Computed values

## Au3Pd3V2 (space group No. 69)
r2SCAN results
remark: doubtful: the cell and its end members may not have kept one structure
formation energy referenced to the Pm-3m phases of VPd3 and VAu3: -47.12 meV per atom